DFT results

- gaseous SiEtCl3, name: trichloro(ethyl)silane: PBE0-D3(BJ)//ωB97X-D3(BJ) (remark: not checked against measurements) IE_v 10.78 eV, adiabatic ionisation potential (AIP) 9.95 eV, negative-ion vertical detachment energy 2.53 eV
- amorphous HfO2 surface with an OH density of 6.7 nm⁻², inhibitor layer of trimethoxy(phenyl)silane (bound by SiPh(OMe)3 + H* → SiC8H11O2* + CH4O), surface cell area 1.19 nm²: HSE06-D3(BJ)//r2SCAN+rVV10 (remark: r2SCAN+rVV10 missed its lab check on layers' densities and losses; one patch of a glass that a learned potential made; sensitive to the site) saturation coverage, until sites run out or further molecules gain over 1.1 eV less than the first 2.5 molecules per nm²
- interstitial oxygen in amorphous indium zinc oxide (In:Zn = 1:1), at a site where it rests at charge 0 as a peroxide ion, with O bonded to Zn at 1.99 Å, Zn at 2.16 Å, In at 2.21 Å, and O bonded to Zn at 2.12 Å, Zn at 2.19 Å, In at 2.30 Å: DD-PBE0 (remark: a learned potential made the glass; not checked against measurements, and a related check on crystals missed; a single hole may be bound too weakly; one site in one model) (-1/0) defect level below the bottom of the conduction band 0.53 eV, (-2/-1) defect level below the bottom of the conduction band 1.14 eV, (-1/0) defect level above the top of the valence band 2.21 eV, (-2/-1) defect level above the top of the valence band 1.59 eV
- Ir(111) (clean surface), reacted SiH2Cl2 (split into Cl2Si (on Ir) and 2 × H (on Ir)), adsorbed at an areal density of 0.98/nm²: r2SCAN on r2SCAN+rVV10 geometries (remark: other products may be lower) electron work function (EWF) with adsorbate 5.33 eV